Simulation summary

| Formula | Space group | Case | Method | Quadrupole coupling eQVzz/h of ¹¹B [MHz] | Field-gradient asymmetry η | Net spin on the atom (in its Voronoi cell) [electrons] | Net s spin on the atom (in its PAW sphere) [electrons] | Net p spin on the atom (in its PAW sphere) [electrons] |
|---|---|---|---|---|---|---|---|---|
| BN | F-43m | vacancy of B next to a vacancy of N, charge -1, spin 1/2, about Cs symmetry, nucleus: B with 4 N at 1.48 to 1.60 Å, 3.04 Å from the atom with the most spin, mean of 2 alike | HSE06 | -1.18 | 0.13 | -0.002 | -0.001 | -0.003 |